## tetragonal Cu2TlS2 (space group I4/mmm, #139), r2SCAN structure
HSE results
mean Fermi velocity: 4.85 ×10⁵ m/s

## wurtzite Al0.67Sc0.33N(0001) film sandwiched between two Al(001) electrodes under short-circuit boundary conditions, 8 cation planes thick, ordered alloy with zigzag chains of the rarer cation, fcc Al strained to fit the film, abrupt single-domain model, at the interface that the polarization points away from
r2SCAN+rVV10 results
remark: not checked against measurements; an electrode reconstructed
distance from the film's outermost cations to the electrode's first plane: 2.49 Å
buckling of the electrode's first plane: 0.96 Å
Bader charge of the nearer half of the electrode: 5.73 e/nm²
mean Bader charge of the film's outermost N: -2.29 e
greatest height of the film's N beyond its outermost cations: 0.61 Å

## the reaction CCHCHCHC(C)O* + O* → CCHCHCC(C)O* + OH* on Ir(211)
rev-vdW-DF2 results
remark: this method missed its lab check
activation barrier from the separately adsorbed reactants: 1.70 eV

## interstitial Co in amorphous Si3N4, charge 0, mean over cells
PBEsol on r2SCAN geometries results
remark: not checked against measurements; a learned potential made the glass; an electronic state is unsure; the guest binds to a flaw of the glass in some cells; charge or spin leaves the guest in some cells; a lower path may be missing
barrier to migrate 10 Å from its lowest site: 2.51 eV

## substitutional As at a top-layer Si site of Co/Si-terminated CoSi(100)
rev-vdW-DF2 results
height of As above the clean surface's top atoms: 0.29 Å
displacement of As from the lattice site: 0.30 Å
distance from As to the nearest Co: 2.38 Å
distance from As to the nearest Si: 2.83 Å
Bader charge of As: -0.15 e
largest displacement of a host atom: 0.06 Å

## wurtzite AlN (space group P63mc, #186), Ru at the Al position (RuAl), charge +1, atom: Al with 4 N at 1.88 to 1.96 Å, 4.8 Å from the defect
PBEsol ΔSCF on r2SCAN geometries results
remark: such values missed their lab check, which had only other elements
core-level Al 2p binding-energy shift (relative to the perfect crystal): 0.54 eV

## orthorhombic Sc3P2 (space group Pnma, #62), r2SCAN structure, axes b < a < c
HSE results
ballistic conductance per area (across the (111) plane): 0.321 ×10¹⁵ S/m²

## CH3CH on the (10-11) surface of ruthenium
r2SCAN+rVV10//rev-vdW-DF2 results
remark: the same calculation in rev-vdW-DF2 missed its lab check; some starts fell apart, so it may be short-lived
formation energy (against CH4(g) and H2(g)): 0.72 eV

## (Mg, Hf)-codoped w-Al0.75Sc0.25N with Mg on 8.33% and Hf on 8.33% of cation sites, stress-free, one quasi-random Al28Sc12Hf4Mg4N48 cell
DFT-LDA results
longitudinal sound speed along c at open circuit: 7.55 km/s

## gaseous MoCl4Br⁺, singlet, cation of: bromotetrachloromolybdenum
PBE0-D3(BJ)//ωB97X-D3(BJ) results
electronic energy of the triplet relative to the singlet: 0.55 eV

## a-SiO2 with 4.1 F atoms/nm², etch step (*O)2SiF2 + HF(g) + NH3(g) → (*O)SiF3 + *OH + NH3(g) (HF breaking the Si-O back bond, with NH3 as the proton's relay), at the Si that starts bonded to F at 1.56, F at 1.58, O at 1.60 and O at 1.61 Å, whose 1.61 Å bond breaks, 1.45 nm² cell
r2SCAN+rVV10 results
remark: this method missed its lab check on barriers; a barrierless path may exist; a higher saddle may lie on the way; a lower adsorbed state, with the proton already passed, may exist; one patch of a glass that a learned potential made; one site of one small amorphous model; the saddle covers only a later part of the step; the surface is metastable, as it has a lower form
activation barrier (from the adsorbed state): 0.30 eV
overall barrier (largest rise from any state to a later one, desorption included): 1.03 eV

## amorphous In-Ga-Zn oxide (In:Ga:Zn = 1:2:1), O atom (bonded to 1 In, 2 Ga and 1 Zn; 3.88 Å from the defect) at an O vacancy holding one H (charge -1; as H on metal; the missing O was bonded to 3 Ga; nearest metals Ga at 1.4 Å, Zn at 2.0 Å, Ga at 2.3 Å, Zn at 3.0 Å and Ga at 3.2 Å)
r²SCAN results
remark: such values missed their lab check; a learned potential made the glass; metals trap two of the electrons, and in HSE06 such forms are almost never as stable as charge +1
quadrupole coupling C_Q of ¹⁷O: 1.97 MHz
field-gradient asymmetry η: 0.62